Within PET-MAD-S 1.6 (machine-learned potential), LiZn2GaAl intermetallic [#119] is found to have a volume per atom of 17.2 Å³ per atom.

ordered Sc0.5Al0.5N [#115] (biaxial ε∥ = -1%, (110) plane) was studied in TASK, where its calculated energy band gap equals 3.10 eV.

Within DFT (PBEsol), RbKSe [P42/mmc] is found to have a lowest zone-center optical phonon frequency (negative if imaginary) of 58.33 1/cm, a mean clamped-ion dielectric constant of 3.392 and a n∞ (orientational average) of 1.842.

Within HISS, TiNb2 intermetallic [#194] is found to have a density of states within about 0.4 eV of the Fermi energy of 0.806 states/eV per atom and a highest Gamma-point phonon wavenumber of the calculated cell of 340.3 1/cm.

ordered Ga0.5Al0.5N [#156] (at 9 GPa) was studied in DFT (PBEsol), where its lowest zone-center optical phonon frequency (negative if imaginary) equals 177.9 1/cm, its mean κ_lat (T = 300 K) equals 204.6 W m-1 K-1, its phonon thermal conductivity perpendicular to the c-axis at 300 K equals 235.7 W m-1 K-1 and its average κL at 300 K (isotopically pure) equals 225.7 W m-1 K-1.

Nb2CrRu intermetallic [#225] was studied in DFT (LDA), where its density of states within about 0.2 eV of the Fermi energy equals 0.508 states/eV per atom.

NaLiBe2Sb2 [P-3m1] (+1.2% uniaxial strain along [11-20]) was studied in hybrid DFT (HSE06), where its volume per atom equals 20.0 Å³ per atom.

Within LMBJ, NbRhPb [F-43m] is found to have an electron effective mass of 0.21 m0.

Within AM05, CaMgO2 [P4/nmm] is found to have a volume per atom of 12.7 Å³ per atom.

Within GW (G0W0@PBE), the cesium copper antimonide Cs5CuSb2 [#166] is found to have a calculated minimum direct band gap of 1.938 eV.

Ba2ZnO2Br2 [C2/m] was studied in r2SCAN+D3(BJ)-ATM, where its total (electronic + ionic) dielectric constant equals 10.3.

the zirconium aluminum gallium carbide Zr6Al2GaC3 [#12] was studied in hybrid DFT (HSE06) (remark: without LO-TO splitting), where its maximum zone-center phonon frequency (no LO-TO splitting) equals 604 1/cm.